Calculated properties

[DD-RSH-CAM] cristobalite-like GeSe₂ (I4̄2d), Pt interstitial (remark: a lower state may be missing; spin-orbit coupling matters here, and is left out; less sure for a partly filled d or f shell; a charge may not be stable; this method missed its lab check): transition level (4−/2−) above Ev = 2.77 eV, transition level (4−/2−) below Ec = 0.08 eV
[DD-RSH-CAM] luzonite Ga₀.₇₅Al₀.₂₅As (P4̄3m), Re incorporated on the Al sublattice, ordered alloy (remark: spin-orbit coupling matters here, and is left out; less sure for a partly filled d or f shell; a charge may not be stable): double donor level (+/2+) above Ev = 0.06 eV, double donor level (+/2+) below Ec = 1.83 eV
[HISS] α-Al₂O₃, pair made of N incorporated on the O sublattice and an O vacancy, μ_tot(q = +1) = 0 μB, μ_tot(q = 0) = 1 μB (remark: this method missed its lab check): donor level (0/+) above Ev = 4.81 eV, donor level (0/+) below Ec = 4.64 eV
[DFT-r2SCAN] Si, pair made of the F interstitial and the O interstitial, μ_tot(q = +1) = 0 μB, μ_tot(q = 0) = 1 μB (remark: one charge is never the lowest (negative U); this method missed its lab check): donor level (0/+) above Ev = 0.75 eV, donor level (0/+) below Ec = 0.02 eV